First-principles data

Cl substituting for Se in Cu3AsSe4 (I-42m) (1 in 16) was studied in r2SCAN, where its a-axis lattice constant equals 5.546 Å, its lattice constant c equals 11.16 Å, its mean distance between the dopant and its 4 nearest neighbours equals 2.552 Å and its volume change per atom equals 0.175 %.